Calculated properties

With DFT-HSE06, we obtain for ScSi2NbO8 (space group I-4m2) a theoretical band gap of 4.45 eV.

Calculations on Ag3Sb (space group P-6m2) with DFT-PBE yield a theoretical band gap of 0.00 eV. Experimentally, Ag3Sb (phase not stated) has a band gap of 0 eV (metallic, no gap).

With HSE06@PBE, we obtain for cubic WO3 (-0.8% (111) biaxial strain) a theoretical band gap of 2.17 eV. Measurements on WO3 (P21/c) find a band gap of 2.6 eV (n-type).

Calculations on CaMn2PAs (space group I4mm) with PW91 yield a theoretical band gap of 0.00 eV.

With BLYP+U, we obtain for NaCuO (space group I4/mmm) a theoretical band gap of 1.77 eV.

With LAK, we obtain for AuAgCd2 (space group Fm-3m) a theoretical band gap of 0.00 eV.

Calculations on wurtzite CdSe (uniaxial strain ∥ [0001]: +1%) with HSE06@PBE yield a theoretical band gap of 1.27 eV. In experiments on unstrained CdSe (P63mc), the band gap is 1.74 eV (300 K).

With mBJ, we obtain for HfTi2SiO8 (space group C2/m) a theoretical band gap of 2.84 eV.